Formula & Symmetry & Method & Result \\
\hline
Sr$_6$Mg$_{23}$ & Fm$\bar{3}$m, cubic & r2SCAN & minimum Mg–Mg interatomic distance 3.05 Å; closest Sr–Mg contact distance 3.61 Å \\
NiPt$_2$Si$_4$ & R$\bar{3}$m, rhombohedral & r2SCAN & closest Ni–Si contact distance 2.38 Å; closest Pt–Si contact distance 2.38 Å \\
K$_4$La$_3$NpS$_8$ & R$\bar{3}$m, rhombohedral & r2SCAN+rVV10 & closest Np–S contact distance 2.85 Å; closest La–S contact distance 2.90 Å; closest K–S contact distance 3.21 Å \\
Sc$_5$Co$_2$RhIn$_2$ & P4/mbm, tetragonal & r2SCAN & closest Sc–Co contact distance 2.52 Å; closest Sc–Rh contact distance 2.79 Å; closest Co–In contact distance 2.96 Å \\
Au12In3Sn & Pmm2 & r2SCAN & minimum Au–Au interatomic distance 2.90 Å; closest Au–In contact distance 2.91 Å; closest Au–Sn contact distance 2.95 Å \\
C$_{16}$H$_{16}$O$_4$S & P$\bar{1}$, triclinic & r2SCAN+rVV10 & closest C–H contact distance 1.08 Å; closest C–O contact distance 1.22 Å; closest H–S contact distance 1.36 Å; minimum C–C interatomic distance 1.39 Å \\
Ni3AgO & Pm-3m & r2SCAN & closest Ni–O contact distance 1.92 Å; closest Ni–Ag contact distance 2.72 Å \\
Ni$_3$C & R$\bar{3}$c, rhombohedral & r2SCAN & closest Ni–C contact distance 1.87 Å \\
K$_2$Ir$_3$O$_9$ & I23, cubic & r2SCAN & closest Ir–O contact distance 1.91 Å; closest K–O contact distance 2.64 Å \\
Na$_3$LiPt$_2$O$_6$ & C2/m, monoclinic & r2SCAN & closest Pt–O contact distance 2.04 Å; closest Li–O contact distance 2.13 Å; closest Na–O contact distance 2.31 Å \\
LaFe$_4$Sb$_{12}$ & Im$\bar{3}$, cubic & r2SCAN & closest Fe–Sb contact distance 2.56 Å; closest La–Sb contact distance 3.42 Å \\
LaPdGe$_2$Si & I4mm, tetragonal & r2SCAN & closest Pd–Si contact distance 2.38 Å; closest Pd–Ge contact distance 2.52 Å; closest La–Ge contact distance 3.25 Å \\